Simulation summary

crystal  space group  system  method  result
AgTe4  R-3m  -  rev-vdW-DF2  formation energy 0.00 eV/atom
In1 Na1 S1 Se1  R3m  bands: hse06, direction: fastest, kelvin: 300, field: 100, length: 50  ensemble Monte Carlo (on r²SCAN's valleys corrected by HSE06)  maximum drift velocity of electrons 1.07 10⁷ cm/s; field at which electrons reach 90% of their maximum velocity 140 kV/cm; drift velocity of electrons at 100 kV/cm 0.76 10⁷ cm/s; mean energy of electrons at 100 kV/cm 0.070 eV; mean velocity of electrons over their first 50 nm at 100 kV/cm 0.72 10⁷ cm/s; electron mobility along the field by Monte Carlo 96 cm²/(V s)